| Compound | Space group | Method | Calculated band gap [eV] |
|---|---|---|---|
| AlIn2NP2 | Imm2 | HSEsol | 0.66 |